Simulation summary

According to rVV10, C3H5AuClN (space group P21/m) (under 4 GPa) (remark: doubtful: the cell isn't fully relaxed) has a direction-averaged hole mass m_h (harmonic mean) of 2.414 m_e.
At the r2SCAN+D3(BJ) level, CH2ClI (space group Pna21) (+1% biaxial strain in (001), no Poisson relaxation) shows a mean nearest-neighbour distance of 1.435 angstrom, a shortest center-to-vertex distance in the Cl coordination polyhedron of 1.768 angstrom and a largest Cl–ligand distance in the first coordination shell of 1.770 angstrom.
At the PET-OMat-S (machine-learned potential) level, GdC2 (space group C2/c) shows a Voigt–Reuss–Hill shear modulus of 44.32 GPa, an E_Hill of 113.8 GPa, a ν (Hill average) of 0.284, an isotropic aggregate V_P of 4.645 km/s, a polycrystalline shear wave velocity of 2.552 km/s and an elastic Debye temperature θ_D of 345.4 K.
According to r²SCAN, Ba2IrPtSe6 (space group Fm-3m) (under 4 GPa) has an atomic volume of 24.5 Å3/atom.
At the r²SCAN level, Ru4Pd5 (space group I4/mmm) shows a density of states within about 0.2 eV of the Fermi energy of 1.355 states/eV per atom, a Voigt–Reuss–Hill shear modulus of 106.5 GPa, an E_Hill of 277.5 GPa, an elastic stiffness c11 of 363.6 GPa, an elastic stiffness c12 of 141.2 GPa and an elastic stiffness c13 of 186.0 GPa.
At the HSE06+D3 level, SbCl5 (space group P63/mmc) (at 1.5 GPa) shows a computed bandgap energy of 2.92 eV.
According to HSE, Ru2RhAl4 (space group R-3m) has an atomic volume of 14.5 Å3/atom.
At the GGA-PBEsol level, BaRhSO6 (space group P312) (+1.5% [0001]/[11-20] shear strain) shows a net magnetization of 0.11 μB per atom.
According to r²SCAN, AgCu2Al (space group Pm) ([010] axis strained uniaxially by -1.2%) has a density of states within about 0.2 eV of the Fermi energy of 0.264 states/eV per atom and a longitudinal stress in uniaxial tension (+) or compression (−) of -1.207 GPa.
At the HSE level, Fe6IrAl (space group R-3m) shows a formation enthalpy of -0.22 eV per atom.
At the PET-OMat-S (machine-learned potential) level, NbRuCoAl (space group F-43m) shows an atomic volume of 14.2 Å3/atom.
At the r²SCAN level, Sr2Ca2SiGe (space group Imma) shows a direction-averaged hole mass m_h (harmonic mean) of 0.420 m_e.